Formula  Symmetry  Case  Functional  Result
Rh4InAl3  P4/mmm  -3% biaxial strain in the (001) plane  PBEsol  density of states within about 0.2 eV of the Fermi energy 0.278 states/eV per atom; strain-induced change in total energy 14.77 meV per atom; average of the two in-plane principal stresses (tension taken as positive) -6.026 GPa
Pt3Ag5  Cmmm, #65  -  r2SCAN+SOC  density of states within about 0.2 eV of the Fermi energy 0.478 states/eV per atom